Calculated properties

| Formula | Case | Theory | Remark | Excess stress per face along the cell's 5.27 Å edge (positive if tensile) [N/m] | Excess stress per face perpendicular to the cell's 5.27 Å edge (positive if tensile) [N/m] | Magnitude of the shear excess stress per face along the cell's 5.27 Å edge [N/m] |
|---|---|---|---|---|---|---|
| isolated slab with 8 metal-atom layers built from bulk ferroelectric Pca21 ZrO2 in the (011) orientation | polar axis c, with 3 × (O replaced by NH) on each face per 38 Å² cell | r²SCAN+rVV10 | not checked against measurements; includes the effect of the field from its faces' net charge; it may have no barrier to the lower form; only metastable | 1.14 | 5.75 | 0.26 |